DFT results

Calculations on a neutral carbon vacancy (V<sub>C</sub>) (site 2 of 2) in TiNb<sub>5</sub>C<sub>6</sub> (C2/m) (36-site supercell, all Δμ = 0 relative to the elemental phases) with GGA-PBEsol (remark: doubtful) yield a defect formation energy of 0.23 eV.
With r²SCAN, we obtain for the (101) surface of Ir2PdGa3 (P4/mmm) (5.6 Å film) a surface energy per unit area of 1.73 J m-2.
With MACE-MPA-0 (machine-learned potential), we obtain for a neutral copper vacancy (V<sub>Cu</sub>) (next to 5 Al, 6 Cu and 1 Ga) in Al<sub>4</sub>GaCu<sub>7</sub> (P-1) (24-site supercell, all Δμ = 0 relative to the elemental phases) a defect formation energy of 0.76 eV.
With r²SCAN, we obtain for a neutral tin interstitial (Sn<sub>i</sub>) in Sn<sub>3</sub>Mg<sub>4</sub>Ba<sub>2</sub>Sb (P-4m2) (supercell of 40 atoms) (remark: doubtful) a density of electronic states g(E) within roughly 0.4 eV on either side of the Fermi level of 0.195 states/eV per atom.
Calculations on a neutral thallium-on-potassium antisite (Tl<sub>K</sub>) in TaTl<sub>2</sub>KSe<sub>4</sub> (I-42m) (32-site supercell, all Δμ = 0 relative to the elemental phases) with HSE (remark: doubtful: it includes the strain energy of another functional's geometry) yield a defect formation energy of 1.53 eV.
Calculations on Pb<sub>2</sub>GaLiO<sub>6</sub> (P-31m) with GGA-PBEsol yield an atomic volume of 11.8 Å3/atom.
Calculations on Ag<sub>2</sub>PtMg<sub>6</sub> (10-11) (P-3m1) (3.7 Å thick film) with HSE (remark: doubtful: it includes the strain energy of another functional's geometry) yield a surface energy per unit area of 0.90 J m-2.
Calculations on Zr4SeS7 (R3m) with r²SCAN yield an orientationally averaged effective hole mass (harmonic average) of 0.579 m0, a G<sub>Hill</sub> of 29.44 GPa, a VRH Young's modulus of 72.16 GPa, a ΔH<sub>mix</sub> relative to ZrS<sub>2</sub> (Fd-3m) and ZrSe<sub>2</sub> (Fd-3m) of 0.524 meV/atom, a Voigt-Reuss-Hill Poisson ratio ν<sub>VRH</sub> of 0.226 and an isotropic aggregate V<sub>P</sub> of 4.661 km s⁻¹.
With r²SCAN+D3(BJ)-ATM, we obtain for a 2D sheet of ZrHfS<sub>2</sub>Se<sub>2</sub> (P2<sub>1</sub>/m) (2 monolayers) an ionization potential (IP) of 6.21 eV.
Calculations on MoW<sub>4</sub>Si<sub>10</sub> (001) (C2/m) (14.8 Å thick film) with r²SCAN yield a density of electronic states g(E) within roughly 0.2 eV on either side of the Fermi level of 0.337 states/eV per atom.
With GGA-PBEsol, we obtain for RhIr<sub>2</sub> (0001) (P-3m1) (13.2 Å thick film) a computed band gap of 0.00 eV.
With r²SCAN+D3(BJ), we obtain for neutral fluorine at an interstitial site (F<sub>i</sub>) in AlGa<sub>5</sub>AsSb<sub>5</sub> (Pm) (supercell of 24 atoms) (remark: doubtful: the moment doesn't fit the electron count, so bands are partly filled on this k-mesh) a total spin magnetic moment of the cell of 0.704 μB and a highest spin magnetic moment among all atomic sites of 0.148 μB.
With r²SCAN, we obtain for Cr<sub>4</sub>Mo<sub>3</sub>V<sub>2</sub> (10-10) (P-3m1) (10.9 Å thick film) a surface energy per unit area of 3.38 J m-2.
With r²SCAN+rVV10, we obtain for Sn<sub>2</sub>Nb (101) (I4/mcm) (8.6 Å thick film) a work function Φ of 4.43 eV.
With PET-OMat-S (machine-learned potential), we obtain for SnAu<sub>2</sub>SrSe<sub>4</sub> (I222) an atomic volume of 29.6 Å3/atom.
Calculations on neutral hydrogen at an interstitial site (H<sub>i</sub>) in LaSrNaF<sub>6</sub> (P3) (supercell of 27 atoms) with GGA-PBEsol (remark: doubtful) yield a highest spin magnetic moment among all atomic sites of 0.739 μB.